First-principles data

Calculations on the mean spectrum of 8 random O atoms in amorphous In-Ga mixed oxide with a molar In-to-Ga ratio of 1:5 (quenched, defect-free, sample ID 6, 1 eV broadening applied, energy calibrant: measured ZnO peak) with LAK with a full core hole on r2SCAN geometries (remark: such values missed their lab check; a learned potential made the glass) yield an O K-edge onset energy (σ = 0.25 Mb) of 532.67 eV, a spectral centroid Ec of the oxygen K-edge absorption in the range 528 to 548 eV of 538.67 eV and a photon energy hν of the single maximum in the O K-edge photoabsorption cross-section of 534.6 eV.